With DFT-PBEsol, we obtain for VMnYSi2(1 0 0) (space group I-4m2) (film thickness 3.8 Å) (remark: doubtful) an average DOS within approximately ±0.2 eV of the Fermi level of 0.762 states/eV per atom, a degree of spin polarisation around EF of -24.76 % and a maximum spin magnetic moment on a single atom of 2.037 μB. Calculations on a (11-20)-cut slab of NiSrSi2 (thickness ≈ 10 Å, indices referred to the ordered cell, Ir substituted for the outermost Ni) with DFT-PBEsol yield an average DOS within approximately ±0.2 eV of the Fermi level of 0.453 states/eV per atom.